Computed values

Task: estimate the harmonic transition-state theory on r²SCAN+rVV10//rev-vdW-DF2 result for the reaction Mo(PhMe)2* → Mo(PhMe)* + PhMe* on Mo(110) (remark: the same calculation in rev-vdW-DF2 missed its lab check on barriers; an adsorbate's ring lies on the surface, and has nearly left its metal; the path may rise further; only an estimate, as no saddle converged).
Answer: log10 of the backward rate constant in s⁻¹ (300 °C, per site at unit coverages) -28.9